Calculated properties

We ran r2SCAN+rVV10 on USnTe₄ (space group Imm2, no. 44) and found that its exfoliation energy per unit area is 24.7 meV/Å² and its exfoliation energy excluding the vdW contribution is 7.8 meV/Å².
When the neutral V_Fe defect in MnFe₈ (space group I4/mmm, no. 139) (in the iron-rich limit) is calculated with r2SCAN meta-GGA, the formation energy E_f is 1.73 eV.
We ran r2SCAN meta-GGA on the (101̄2) face of MnFeGe (space group P3̄m1, no. 164) and found that its surface energy per unit area is 1.30 J/m².
When NdGa₃ (space group P6₃/mmc, no. 194) is calculated with r2SCAN meta-GGA, the theoretical density is 7.17 g cm⁻³, the E_hull (compound itself excluded from the hull) is 8 meV per atom and the Fermi-level density of states is 0.28 per eV per atom.
We ran r2SCAN meta-GGA on La₅AgTe₄ (space group Immm, no. 71) and found that its volume is 33.8 Å³ per atom.
When the (001) face of beta-strontium orthosilicate (space group P2₁/c, no. 14) (atoms: as cut) is calculated with band alignment in G0W0 (on r2SCAN's bands), the ionization energy (G0W0) is 5.79 eV and the G0W0 electron affinity is -1.81 eV.
We ran r2SCAN meta-GGA on Y₃GaC (space group Pm3̄m, no. 221) and found that its magnetic moment is 0.00 μB/atom.
We ran HSEsol on KGe₃As₃ (space group Pnma, no. 62) and found that its formation energy is -0.23 eV/atom.
When In3SbTe2 (space group Immm) is calculated with r2SCAN+rVV10, the degree of elongation of the equilibrium particle shape is 1.01, the flatness of the equilibrium crystal habit is 1.03, the average surface energy of the equilibrium crystal shape is 0.457 J/m², the formation energy ΔEf for a 5 nm crystallite is -0.205 eV/atom and the equilibrium morphology sphericity is 0.89.
We ran r2SCAN meta-GGA on the (100) surface of Cu2GaAlSe4 (space group I-4) and found that its surface energy per unit area is 0.80 J/m².
We ran DD-r2SCANH with spin-orbit coupling on Ba₂SrTeO₆ (space group R3̄, no. 148) and found that its theoretical band gap Eg is 6.72 eV.
When lanthanum arsenate (space group P2₁/c, no. 14) is calculated with HSE06 hybrid DFT, the theoretical band gap Eg is 5.47 eV.
We ran r2SCAN+rVV10 on Ba₂Zr₃S₈ (space group C2/m, no. 12) and found that its formation energy is -2.03 eV/atom.
We ran DFT (PBEsol) on the (310) face of LiTb₁₆P₁₅ (space group Im3̄m, no. 229) and found that its surface energy per unit area is 1.07 J/m².
We ran r2SCAN meta-GGA on U2Ir3Ga (space group P63/mmc) and found that its volume is 17.6 Å³ per atom.
When WC-type niobium nitride (space group P6̄m2, no. 187) is calculated with r2SCAN+rVV10, the theoretical density is 8.22 g cm⁻³, the E_hull (compound itself excluded from the hull) is -109 meV per atom, the cohesive energy per atom is 7.19 eV/atom and the Fermi-level density of states is 0.08 per eV per atom. Measurements on NbN (hexagonal) find a density of 8.4 g/cm³. Measurements on NbN (phase not stated) find a cohesive energy of 347 kcal/mol.
When Cd₁₅NiSi₁₆N₃₂ (space group P1, no. 1) is calculated with r2SCAN meta-GGA, the volume is 11.7 Å³ per atom.
When an isolated Cr impurity in dicobalt nitride (space group Pnnm, no. 58) is calculated with r2SCAN meta-GGA, the Co-site substitutional solution enthalpy of Cr is -0.76 eV, the enthalpy of solution of Cr substituting for Co at the solubility limit is 0.96 eV and the volume change per Cr atom substituting for Co is 2.3 Å^3.
When a neutral Ti vacancy in MnTiO3 (space group R3c) is calculated with r2SCAN+U, the ΔM_tot per vacancy is 2 μ_B.
We ran r2SCAN meta-GGA on LiCu₃TiTe₄ (space group P4̄3m, no. 215) and found that its magnetic moment is 0.00 μB/atom.
We ran r2SCAN meta-GGA on Er3Ni7Be2 (space group R-3m) and found that its formation energy is -0.48 eV/atom.
When Ta₇Mo₅ (space group Cmmm, no. 65) is calculated with r2SCAN meta-GGA, the G is 74 GPa and the Young's modulus is 201 GPa.
When Co5Al (space group P-62m) is calculated with r2SCAN meta-GGA, the formation energy is -0.07 eV/atom.
We ran r2SCAN meta-GGA on Cs₂SrBr₄ (space group I4/mmm, no. 139) and found that its magnetic moment is 0.00 μB/atom.
We ran r2SCAN+U on Dy₂FeSbO₇ (space group Imma, no. 74) and found that its formation energy is -2.82 eV/atom.
When Ta₂Cr₃Si (space group P6₃/mmc, no. 194) is calculated with r2SCAN+rVV10, the bulk modulus B0 is 261 GPa.
We ran r2SCAN+rVV10 on Rb₂InGe₄As₇ (space group Cm, no. 8) and found that its formation energy is -0.26 eV/atom.
We ran r2SCAN meta-GGA on the (010) face of BaCaTi₂O₆ (space group Amm2, no. 38) and found that its surface energy per unit area is 1.11 J/m².
We ran r2SCAN meta-GGA on the (001) face of Ni₃In₂O₈ (space group C2/m, no. 12) (remark: may be polar) and found that its surface energy per unit area is 1.24 J/m².
We ran r2SCAN+rVV10 on the (100) face of Nd₅Bi₄Te (space group I4/m, no. 87) and found that its surface energy per unit area is 0.85 J/m².
When Zn2AlO2N (space group Cmc21) is calculated with DD-RSH-CAM with spin-orbit coupling, the theoretical band gap Eg is 4.41 eV.
When an isolated Co impurity in Ta₅Au (space group Cmmm, no. 65) is calculated with DFT (PBEsol), the Au-site substitutional solution enthalpy of Co is -0.26 eV, the enthalpy of solution of Co substituting for Au at the solubility limit is 0.53 eV and the volume change per Co atom substituting for Au is -5.8 Å^3.